formula & symmetry & system & theory & result \\
\hline
Bi$_{5}$La$_{3}$Mg(10$\bar{1}$1) & P6$_{3}$/mcm, hexagonal & terminated by a half layer of LaBi, with Bi beneath & r²SCAN+rVV10 & mean specific surface energy 0.81 J m⁻²; average tensile surface stress (τ$_{11}$ + τ$_{22}$)/2 0.7 N/m \\
Ba2Bi2O5 & P21/c & Sn on Bi's site & r²SCAN with HSE06 band edges & photoluminescence linewidth at 300 K for recombination of a valence-band hole with the defect in charge state -1 0.53 eV \\